Computed values

compound  symmetry  case  method  remark  result
trigonal ScGaAl2N4  P3m1, #156  -  PBE  -  theoretical smallest direct gap 3.109 eV
Co7Ni  Pmm2  +1.5% biaxial strain in the (001) plane  PET-OMat-S (machine-learned potential)  -  energy relative to the unstrained cell 4.972 meV/atom; mean in-plane stress, positive in tension 4.854 GPa
Cd3Zn3STe5  Cm  -  PBEsol  -  mean electron effective mass 0.08 m_e
rhombohedral Hf5SiN8  R-3m, #166  -  HSE06@PBE  -  theoretical smallest direct gap 2.481 eV
trigonal SnCd5O6  P31m, #157  -  MACE-MPA-0 (machine-learned potential)  -  formation energy -1.18 eV/atom
monoclinic Pb2LaTaO6  C2/m, #12  in the Ba2LaTaO6 lattice  revPBE  -  mean electron effective mass 0.38 m_e
orthorhombic ordered Nb0.5Ta0.5Si  Pmm2, #25  external pressure of 2.5 GPa  r2SCAN  -  density of states within about 0.4 eV of the Fermi level 0.432 states/eV per atom
tetragonal In3PAs2  I-4m2, #119  -  optB88-vdW  without LO-TO splitting  highest zone-center phonon frequency 286 cm-1